Zn2Cr5(PO4)6 [P-1]; Boltzmann equation in r2SCAN+U (remark: without scattering by spins); κL,max/κL,min at 300 K from the r²SCAN+U phonon BTE 1.19; minimum over directions of the lattice thermal conductivity κl at 300 K from Boltzmann transport using r2SCAN with a Hubbard U correction 4.51 W m-1 K-1; directionally averaged κL at 300 K (BTE, r2SCAN+U) 5.01 W m-1 K-1; average lattice thermal conductivity at 300 K for a grain size of 50 nm (r2SCAN+U) 2.8 W m-1 K-1